Simulation summary

## Zn2SnHfO6 [R3]
MACE-MPA-0 (machine-learned potential) results
elastic stiffness coefficient c44: 78.17 GPa
Poisson's ratio ν_H in the Hill approximation: 0.249
polycrystalline P-wave velocity: 5.688 km/s
S-wave velocity of the polycrystalline material: 3.286 km/s
Debye temperature from elastic wave velocities: 475.6 K

## PtMoSe2Te2 [P-6m2]
r2SCAN+rVV10 results
average DOS within approximately ±0.2 eV of the Fermi level: 0.352 states/eV per atom

## Li2TaOsO6 [R3], +1.2% biaxial strain in the (0001) plane
DFT (PBE) results
calculated energy band gap: 0.00 eV

## SrMgCl4 [Cmc21]
r2SCAN+D4 results
remark: doubtful
directionally averaged hole effective mass (harmonic mean): 2.645 mₑ